First-principles data

Compound; Case; Method; Remark; Electron-impact ionization rate constant (Maxwellian EEDF, Te = 2 eV) [m³/s]; Electron-impact ionization rate constant (Maxwellian EEDF, Te = 3 eV) [m³/s]; Electron-impact ionization rate constant (Maxwellian EEDF, Te = 5 eV) [m³/s]; Electron-impact ionization rate constant (Maxwellian EEDF, Te = 10 eV) [m³/s]
gaseous SnCl2Br; name: bromodichlorotin; binary-encounter-Bethe (BEB) theory on G0W0 levels//ωB97X-D3(BJ); not checked against measurements; 3.8e-16; 3.4e-15; 2.3e-14; 1.2e-13
gaseous HfCp2(NH2); name: amidobis(cyclopentadienyl)hafnium; binary-encounter-Bethe (BEB) theory on G0W0 levels//ωB97X-D3(BJ); not checked against measurements; 3.4e-15; 1.5e-14; 6.7e-14; 2.8e-13
gaseous HfCl3(hmds); name: (bis(trimethylsilyl)amido)trichlorohafnium; binary-encounter-Bethe (BEB) theory on G0W0 levels//ωB97X-D3(BJ); not checked against measurements; 7.9e-16; 7.5e-15; 5.4e-14; 2.9e-13
gaseous WBr3; name: tungsten tribromide; binary-encounter-Bethe (BEB) theory on G0W0 levels//ωB97X-D3(BJ); not checked against measurements; 7.8e-16; 5.7e-15; 3.3e-14; 1.5e-13